First-principles data

Calculations on orthorhombic W<sub>3</sub>CrO<sub>12</sub> in Pmm2 with PBEsol yield a formation energy of -2.0 eV/atom. Calculations on orthorhombic TlAlZr<sub>2</sub>O<sub>6</sub> in Amm2 with PBEsol yield a lattice constant a of 7.329 Å, a lattice constant b of 5.723 Å, a lattice constant c of 8.469 Å, a density of 4.767 g/cm³ and a mean distance to the nearest neighbour of 1.968 Å.